DFT results

hybrid DFT (HSE06) run on S replacing a dangling-bond N atom whose three back-bonds go to Ga, near the Al2SiO5/GaN(0001) interface, 1.2 Å into the GaN from interface 2, the N face, (000-1), of GaN against Al2SiO5 (remark: one site in one model; not checked against measurements) finished: passivation reaction energy (negative if exothermic) exchanging atoms with orthorhombic S8 and N2 molecules (Fermi level at mid-gap of GaN) = -1.92 eV